Computed values

bare Si(100), with buckled dimers (p(2×2)), F atom (in F3S; bonded to S; F-S 1.75 Å; one of 2 alike) of reacted SF6 (split into F3S (on Si) and 3 × F (on Si)), coverage 0.85 per nm² / r2SCAN ΔSCF on r2SCAN+rVV10 geometries (remark: not checked against measurements; other products may be lower) / F 1s BE shift (reference: F attached to S in SF6 vapor) -5.56 eV / ΔBE_initial(F 1s) vs. F bonded to S in SF6(g) -2.37 eV / final-state contribution to the F 1s core-level shift relative to F bonded to S in gas-phase SF6 -3.19 eV
non-crystalline Al2O3 carrying 7.2 OH per nm² of surface, F atom (bonded to Si; accepting an H bond from O; one of 2 alike) of intact adsorbed SiF2, coverage 0.90 per nm² / HSE06 ΔSCF on r2SCAN+rVV10 geometries (remark: not checked against measurements; one small patch, and a learned potential made the glass; the surface is metastable, as it has a lower form; a bond of the surface opens) / F 1s BE shift (reference: F attached to Si in SiF2 vapor) -2.46 eV
bare C54-TiSi2(001), F atom (bonded to Ti of the surface; one of 2 alike) of reacted NF3 (split into N (on Si and Ti), F (on Si) and 2 × F (on Ti)), coverage 0.64 per nm² / r2SCAN ΔSCF on r2SCAN+rVV10 geometries (remark: not checked against measurements; the thin slab distorts; the surface is metastable, as it has a lower form; other products may be lower) / F 1s core-level shift (CLS) from F bound to N in gas-phase NF3 after conversion to the vacuum scale by adding the adsorbate-free surface's work function -7.34 eV / initial-state contribution to the F 1s core-level shift relative to F bonded to N in gas-phase NF3, with the work function of the adsorbate-free surface added -3.80 eV / electronic relaxation part of the work-function-corrected fluorine 1s XPS shift vs. F attached to N in NF3 vapour (Φ of the adsorbate-free surface added) -3.54 eV
amorphous SiO2 with 4.1 Si-CH3 per nm², F atom (in a molecule with no bond to the surface; bonded to C; one of 6 alike) of intact adsorbed hexafluoroacetylacetone (enol), coverage 0.69 per nm² / PBEsol ΔSCF on r2SCAN+rVV10 geometries (remark: not checked against measurements; one small patch, and a learned potential made the glass; at best metastable, as a reacted form is lower) / core-level shift (CLS) of F 1s with respect to F bound to C and 1.34 Å from its heavy neighbour in the free hexafluoroacetylacetone molecule -1.12 eV
β-Si3N4(0001) with 6.0 NH2 and 6.0 NH per nm², F atom (bonded to N of the surface) of reacted F2 (split into FH2N (with NH2 from the slab, with no bond to the surface) and F (on Si)), coverage 0.67 per nm² / HSE06 ΔSCF on r2SCAN+rVV10 geometries (remark: not checked against measurements; other products may be lower; less sure, as electrons probably drifted into a level that the hole pulls down) / F 1s core-level shift (CLS) from F bonded to F in the free F2 molecule -6.25 eV
bare Mo(110), F atom (bonded to Mo, and to Mo of the surface; F-Mo 2.14 Å, F-surface Mo 2.03 Å; one of 2 alike) of intact adsorbed MoF6, coverage 0.89 per nm² / PBEsol ΔSCF on r2SCAN+rVV10 geometries (remark: not checked against measurements; at best metastable, as a reacted form is lower) / F 1s core-level shift (CLS) from F bound to Mo in gas-phase MoF6 after conversion to the vacuum scale by adding the adsorbate-free surface's work function -3.98 eV
clean (110)-oriented NiAl surface, F atom (in F3S; bonded to S; one of 3 alike) of reacted SF6 (split into F3S (on Ni) and 3 × F (on Al)), coverage 1.08 per nm² / r2SCAN ΔSCF on r2SCAN+rVV10 geometries (remark: not checked against measurements; other products may be lower) / F 1s core-level shift (CLS) from F bound to S in gas-phase SF6 after conversion to the vacuum scale by adding the adsorbate-free surface's work function -3.76 eV / initial-state contribution to the F 1s core-level shift relative to F bonded to S in gas-phase SF6, with the work function of the adsorbate-free surface added 0.23 eV / electronic relaxation part of the work-function-corrected fluorine 1s XPS shift vs. F attached to S in SF6 vapour (Φ of the adsorbate-free surface added) -3.99 eV
monoclinic HfO2, v_O-F_O pair, charge +1, on the O site with 4 Hf at 2.14 to 2.25 Å and the O site with 3 Hf at 2.04 to 2.14 Å, atom: F with 3 Hf at 2.15 to 2.28 Å and 6 O at 2.48 to 2.77 Å, part of the defect / HSE06 ΔSCF on r2SCAN geometries (remark: such values missed their lab check, which had only other elements) / F 1s BE shift referenced to the fluorine-on-oxygen defect with charge +1 -0.10 eV
TiN(111) with a complete O monolayer at the would-be N positions and 1/3 ML of H bound to O, F atom (bonded to C; one of 6 alike) of intact adsorbed hexafluoroacetylacetone (enol), coverage 1.08 per nm² / PBEsol ΔSCF on r2SCAN+rVV10 geometries (remark: not checked against measurements; an idealized termination; a bond of the surface opens) / core-level F 1s binding-energy shift (relative to F bonded to C in gaseous Hhfac, 1.34 Å from its heavy neighbour, after adding the adsorbate-free surface's work function) -2.98 eV
Cu(111) (clean surface), F atom (bonded to Ge, and to Cu of the surface; F-Ge 1.82 Å, F-surface Cu 2.11 Å) of intact adsorbed GeF4, coverage 1.14 per nm² / r2SCAN ΔSCF on r2SCAN+rVV10 geometries (remark: not checked against measurements; at best metastable, as a reacted form is lower) / F 1s core-level shift (CLS) from F bound to Ge in gas-phase GeF4 after conversion to the vacuum scale by adding the adsorbate-free surface's work function -5.13 eV / initial-state contribution to the F 1s core-level shift relative to F bonded to Ge in gas-phase GeF4, with the work function of the adsorbate-free surface added -1.76 eV / electronic relaxation part of the work-function-corrected fluorine 1s XPS shift vs. F attached to Ge in GeF4 vapour (Φ of the adsorbate-free surface added) -3.37 eV